DFT results

rev-vdW-DF2 gives TaH3Cp2 adsorbed on N-terminated ε-TaN(10-11) (remark: an adsorbate's ring lies on the surface, and has nearly left its metal) a shortest Ta–N bond length between adsorbate and surface of 2.04 Å, a shortest tantalum-tantalum bond from adsorbate to surface of 3.08 Å, a shortest C–Ta bond length between adsorbate and surface of 2.32 Å, a shortest H–Ta bond length between adsorbate and surface of 1.91 Å, a d_max(C-C) within the adsorbate of 1.55 Å and a r_max(Ta–C), adsorbate-internal bonds of 2.45 Å.